Calculated properties

crystal & system & functional & remark & result \\
\hline
Ge at the coincidence interface of Ir(111) with O-terminated α-quartz SiO2(0001) & one solute atom per 0.83 nm², matched at 13:4 surface cells, rotated by 13.9°, SiO2 strained by -0.4% and -0.4% & RPBE & not checked against measurements; an idealized interface, with no sites tried inside the SiO2; the partner has distorted; may depend strongly on the coverage & min E$_{seg}$ vs. substitutional solute in bulk Ir (E$_{seg}$ < 0: segregation favored) -1.62 eV \\
Ag-decorated coherent Ir(111)/Ru(0001) interface & solute coverage 1 atom per 0.77 nm², 1:1 coincidence cell, 0° rotation, Ru strained 0.5% and 0.5% & DFT-r2SCAN & not checked against measurements; an idealized interface, with no sites tried inside the Ru & min E$_{seg}$ vs. substitutional solute in bulk Ir (E$_{seg}$ < 0: segregation favored) -0.11 eV \\
Nb at the Σ3 (112)[1-10] symmetric tilt grain boundary in fcc Ir & one solute atom per 0.72 nm² & RPBE & the same calculation in r2SCAN missed its lab check & min E$_{seg}$ vs. substitutional solute in bulk Ir (E$_{seg}$ < 0: segregation favored) 0.14 eV \\
titanium at the coincidence-lattice interface between the (111) face of Ir and the (001) face of TiN & one solute atom per 1.02 nm², with TiN strained 3.6% and 0.3% to fit a 16:11 surface-cell match at 4.3° rotation & RPBE & not checked against measurements; an idealized interface, with no sites tried inside the TiN & min E$_{seg}$ vs. substitutional solute in bulk Ir (E$_{seg}$ < 0: segregation favored) -0.23 eV \\
Mn dopant at the coincident-lattice interphase boundary between Ir(111) and body-centred cubic Ta(110) & solute coverage 1 atom per 0.77 nm², 6:5 coincidence cell, 19.5° rotation, Ta strained 0.8% and -1.3% & DFT-PBEsol & not checked against measurements; an idealized interface, with no sites tried inside the Ta & min E$_{seg}$ vs. substitutional solute in bulk Ir (E$_{seg}$ < 0: segregation favored) 0.02 eV \\
Ta at the coincidence interface of Ir(111) with Al-terminated α-Al2O3(0001) & substituting on the most open Ir site, one solute atom per 0.77 nm², matched at 3:1 surface cells, rotated by 30°, Al2O3 strained by -1.1% and -1.1% & DFT-r2SCAN & not checked against measurements; an idealized interface, with no sites tried inside the Al2O3; the cell's two interfaces act on each other across the thin layer & energy change on moving the solute from a substitutional site in bulk Ir to the segregation site 0.18 eV \\